Computed values

Compound; Space group; System; Method; Mo–Mo distance for the most elongated neighbor pair under 0% compressive strain [Å]; Mo–Mo distance for the most elongated neighbor pair under 0.8% compressive strain [Å]; Mo–Mo distance for the most elongated neighbor pair under 2% compressive strain [Å]; Mo–Mo distance for the most elongated neighbor pair under 4% compressive strain [Å]; Mo–Mo distance for the most elongated neighbor pair under 6% compressive strain [Å]; Mo–Mo distance for the most elongated neighbor pair under 8% compressive strain [Å]
cubic Mo (molybdenum); Im-3m, No. 229; under [100] uniaxial compressive stress; r²SCAN; 3.151; 3.158; 3.167; 3.184; 3.203; 3.225